crystal & space group & case & functional & volume [Å³ per atom] \\
\hline
Y4Pt3Ga & Pmm2 & -1% biaxial strain parallel to (001) & PET-OMAD-S (machine-learned potential) & 21.6 \\
HfPt3S4Se4 & P3m1 & 1 GPa & r²SCAN+D3(BJ) & 20.4 \\
GeSb4Se7 & P-3m1 & +1.5% uniaxial deformation along [1-100] & SCAN+rVV10 & 26.4 \\
Cd3MgO & Pm-3m & - & MACE-MPA-0 (machine-learned potential) & 15.7 \\